DFT results

Crystal & Space group & Case & Functional & Half-trace of the in-plane stress tensor (compression negative) [GPa] \\
\hline
Cu2CeSiGe & I4mm & -1.6% isotropic strain within the (100) plane & DFT-PBEsol & -4.172 \\